DFT results

Ca3ZnO4 (Pm-3m); DFT (PBEsol); bulk modulus B0 125 GPa
tetragonal ZrAl2BaO6 (P4/mmm); HSE06@PBE; computed Eg^dir 4.075 eV
trigonal tin nitride (Sn3N4) (P31c); DFT (PBEsol); mean atomic volume 16.9 Å3/atom
cubic perovskite strontium cobaltite (Pm-3m); vdW-DF-C09; ΔEf -2.17 eV/atom
orthorhombic Cd2Ni3Co3N2 (Pmmm); DFT (PBEsol); ΔEf -0.09 eV/atom
cubic perovskite cesium cadmium fluoride, +2% biaxial strain in the (111) plane; DFT-LDA; mean atomic volume 17.2 Å3/atom
trigonal AlRhIr (P3m1); PW91; computed band gap 0.00 eV
orthorhombic Ge5S2Se3 (Immm), at 1 GPa; DFT (PBEsol); mean atomic volume 20.2 Å3/atom
wurtzite SiGe; PET-MAD-S 1.6 (machine-learned potential); mean atomic volume 21.4 Å3/atom
β-copper(I) bromide; r²SCAN+D3(BJ); bulk modulus B0 53 GPa [lab value: CuBr (zincblende, F-43m): bulk modulus 39 GPa]
CuSbPCl (P3m1), -2.25% biaxial strain in the (0001) plane, other dimensions held; PBE+D3(BJ); ⟨dNN⟩ 2.512 Å; shortest Sb nearest-neighbour distance 2.612 Å; largest Sb–ligand distance in the first coordination shell 2.850 Å
Mg2CdZn3O6 (R3); DFT (PBEsol); ΔEf -1.78 eV/atom
Hf2N2S (P63/mmc), -4.5% biaxial strain in the (0001) plane; revPBE (remark: without LO-TO splitting); maximum zone-center phonon frequency (no LO-TO splitting) 676 cm^-1
monoclinic Al5In2 (C2/m), -1% biaxial strain in the (100) plane; DFT-LDA; largest Al–ligand distance in the first coordination shell 3.169 Å; strain component in the direction normal to (100) 1.108 %
Au4NCl (I-4m2), at 8 GPa; DFT-LDA; mean atomic volume 16.6 Å3/atom
AlTi2N MAX phase; PET-OMat-S (machine-learned potential); C44 119.7 GPa